First-principles data

formula; space group; theory; atomic volume [Å3/atom]
C2SiW; #8; r2SCAN meta-GGA; 11.6